Simulation summary

* NaScCdH6 (space group P-6): PBEsol E_f -0.21 eV per atom
* Pt₅Pd (space group P4/mmm, tetragonal): MS1 E_f -0.02 eV per atom
* Zr₃SeS₂ (space group R32, rhombohedral): PET-OMAD-S (machine-learned potential) E_f -1.68 eV per atom
* AgYAl (space group P63/mmc): PBEsol E_f -0.43 eV per atom
* YAuInGa₄ (space group P4/mmm, tetragonal): PBEsol E_f -0.37 eV per atom
* TaWN₂ (space group Pmc2₁, orthorhombic): r²SCAN E_f -0.55 eV per atom
* Ta4Nb3Ti (space group P4/mmm): r²SCAN E_f 0.03 eV per atom
* CdPt5As (space group P4/mmm): optB86b-vdW E_f -0.22 eV per atom